crystal; symmetry; theory; remark; mean electron mass [electron masses]
K2InH5; P4/mmm; N12; -; 0.43
monoclinic Ca4 S1 Se4 Sr2 Te1; C2, #5; rev-vdW-DF2; doubtful; 0.38
trigonal Li1 S1 Sc1 Te1; P3m1, #156; HISS; -; 1.11
monoclinic Al3 N2 O6 Sc3; C2/m, #12; DFT (PBEsol); -; 0.70